{"compound": "amorphous InGaZnO4 with 6.9 OH per nm²", "system": "Si atom (in Cl3Si; bonded to 3 Cl, and to O of the surface) of reacted SiCl4 (split into Cl3Si (on O) and Cl (on Ga)), coverage 0.86 per nm²", "method": "r2SCAN ΔSCF on r2SCAN+rVV10 geometries", "remark": "its lab check passed, but had no case like this; one small patch, and a learned potential made the glass; the surface is metastable, as it has a lower form; other products may be lower", "Si 2p3/2 core-electron binding energy (CEBE) from the adsorbate-free substrate's vacuum level on a scale anchored to one measured line [eV]": 108.35}
{"compound": "Mn substituting for Cu at the (101)[010] symmetric tilt grain boundary in θ-CuAl2", "system": "1.08 solute atoms per nm²", "method": "LDA + Landauer transport", "remark": "the same calculation in r2SCAN missed its lab check on pure metals' clean boundaries; a lower structure of the clean boundary exists; the solute hardly binds there; the solute's site lies off the boundary plane; what a magnetic solute adds depends strongly on the functional; the functionals differ on the solute's moment; may not be converged", "excess specific resistance relative to the clean boundary [fΩ m²]": 0.131, "area-specific resistance [fΩ m²]": 0.758, "average electron reflection coefficient [%]": 43.8, "Landauer conductance per unit area [×10¹⁵ S/m²]": 0.5772}
{"compound": "pristine (001) facet of monoclinic-phase WO3", "system": "ordered monolayer of the phosphonic acid C18H39O3P (R-PO(OH)2 → RPO3H* + H*, R = octadecyl, H* on a surface anion), 3.69 molecules per nm², 2 per cell", "method": "BEEF-vdW on rev-vdW-DF2 geometries", "remark": "not checked against measurements; protons moved, so the layer isn't quite the equation's product", "reaction energy per molecule relative to the uncoated surface and gas-phase molecules (negative = favorable) [eV]": -2.45}
{"compound": "amorphous multicomponent oxide with In, Ga and Zn cations in a mole ratio of 2:1:2", "system": "In atom (neighbours O at 2.11, 2.19, 2.24, 2.26 and 2.27 Å; H at 1.86 Å; nearest metal In at 3.26 Å; 1.86 Å from the defect) at interstitial H (charge -1; as H on metal; nearest metals In at 1.9 Å, In at 2.0 Å, Zn at 3.1 Å, Zn at 3.3 Å and Zn at 3.5 Å)", "method": "HSE06 ΔSCF on r2SCAN geometries", "remark": "not checked against measurements; a learned potential made the glass; usually not the lowest form at this charge; includes a lasting rearrangement of the glass; without the cell's charged background, about 0.2 eV higher per unit of positive charge", "In 3d chemical shift in binding energy, referenced to the average of all In sites in the defect-free film [eV]": -0.11}